DFT results

HfRuRhZn (Pmmm, #47) by r²SCAN → C_abs/V of a small sphere in water (400–700 nm) 10 μm²/μm³, C_abs/V of a small sphere in water (700–1350 nm) 7.4 μm²/μm³
Hf2ZrRu (P4/mmm, #123) by r²SCAN → C_abs/V of a small sphere in water (400–700 nm) 13 μm²/μm³, C_abs/V of a small sphere in water (700–1350 nm) 5.3 μm²/μm³
Ho2ReC2 (Pnma) by r²SCAN → C_abs/V of a small sphere in water (400–700 nm) 15 μm²/μm³, C_abs/V of a small sphere in water (700–1350 nm) 6.6 μm²/μm³
ordered NbW0.8Mo0.2 (P4/mmm, #123) by r²SCAN → C_abs/V of a small sphere in water (400–700 nm) 12 μm²/μm³, C_abs/V of a small sphere in water (700–1350 nm) 4.0 μm²/μm³
Co2NiPdN (P4/mmm, #123) by r²SCAN → C_abs/V of a small sphere in water (400–700 nm) 17 μm²/μm³, C_abs/V of a small sphere in water (700–1350 nm) 4.9 μm²/μm³
Y3ZnTe2 (Immm, #71) by r2SCAN+rVV10 → C_abs/V of a small sphere in water (400–700 nm) 20 μm²/μm³, C_abs/V of a small sphere in water (700–1350 nm) 9.0 μm²/μm³
Sr2Au4InSn3 (P-4m2) by r²SCAN → C_abs/V of a small sphere in water (400–700 nm) 22 μm²/μm³, C_abs/V of a small sphere in water (700–1350 nm) 6.0 μm²/μm³
Mg3Ga4Al7 (C2/m) by r²SCAN → C_abs/V of a small sphere in water (400–700 nm) 5.7 μm²/μm³, C_abs/V of a small sphere in water (700–1350 nm) 2.4 μm²/μm³
Ni5PtZn6 (Cmmm, #65) by r²SCAN → C_abs/V of a small sphere in water (400–700 nm) 23 μm²/μm³, C_abs/V of a small sphere in water (700–1350 nm) 5.2 μm²/μm³
Ca2Pt2Ge (Fdd2, #43) by r²SCAN → C_abs/V of a small sphere in water (400–700 nm) 23 μm²/μm³, C_abs/V of a small sphere in water (700–1350 nm) 4.9 μm²/μm³
TaW2Mo3 (P4/mmm, #123) by r²SCAN → C_abs/V of a small sphere in water (400–700 nm) 10 μm²/μm³, C_abs/V of a small sphere in water (700–1350 nm) 4.1 μm²/μm³
Ca2Pt3AgGa4 (P-4m2, #115) by r²SCAN → C_abs/V of a small sphere in water (400–700 nm) 29 μm²/μm³, C_abs/V of a small sphere in water (700–1350 nm) 3.8 μm²/μm³
ScNbNi6 (Pmm2) by r²SCAN → C_abs/V of a small sphere in water (400–700 nm) 11 μm²/μm³, C_abs/V of a small sphere in water (700–1350 nm) 3.7 μm²/μm³
LaNiPdGa (R3m, #160) by r²SCAN → C_abs/V of a small sphere in water (400–700 nm) 20 μm²/μm³, C_abs/V of a small sphere in water (700–1350 nm) 6.1 μm²/μm³
YRh5 (P6/mmm, #191) by r²SCAN → C_abs/V of a small sphere in water (400–700 nm) 12 μm²/μm³, C_abs/V of a small sphere in water (700–1350 nm) 3.1 μm²/μm³
ordered TaW2.5Mo2.5 (C2/m, #12) by r²SCAN → C_abs/V of a small sphere in water (400–700 nm) 10 μm²/μm³, C_abs/V of a small sphere in water (700–1350 nm) 4.3 μm²/μm³